Computed values

Within r²SCAN+D3(BJ)-ATM, substitutional Ba on the Sr site in SrIn2SnO6 (R3) (1 in 4) (remark: doubtful: it includes the strain energy of another functional's geometry) is found to have a substitutional energy of 0.61 eV.